DFT results

We ran rev-vdW-DF2 on adsorbed MoCl2 on silicon-terminated MoSi2(10-11) (hexagonal polymorph) (remark: a bond is so stretched that an adsorbate may be little more than its pieces; some starts fell apart, so it may be short-lived) and found that its minimum adsorbate–surface Mo–Si distance is 2.30 Å, its shortest bond between an Mo atom of the adsorbate and an Mo atom of the surface is 2.64 Å, its minimum adsorbate–surface Cl–Si distance is 2.13 Å and its intra-adsorbate Mo–Cl bond length is 2.29 Å.

When Mo(C6H6) surface species on a Mo3Si(110) slab with silicon termination is calculated with rev-vdW-DF2, the minimum adsorbate–surface Mo–Si distance is 2.59 Å, the shortest bond between an Mo atom of the adsorbate and an Mo atom of the surface is 2.63 Å, the longest molybdenum-carbon bond length in the adsorbate is 2.37 Å and the r_max(C–C), adsorbate-internal bonds is 1.43 Å.

When Mo(CH3NCH2)(N(CH3)2)/Mo5Si3(110) (Si-terminated) is calculated with rev-vdW-DF2, the minimum adsorbate–surface Mo–Si distance is 2.44 Å, the shortest bond between an Mo atom of the adsorbate and an Mo atom of the surface is 3.04 Å, the minimum adsorbate–surface C–Mo distance is 2.23 Å, the minimum adsorbate–surface N–Mo distance is 2.15 Å, the longest molybdenum-nitrogen bond length in the adsorbate is 2.16 Å and the longest carbon-nitrogen bond length in the adsorbate is 1.48 Å.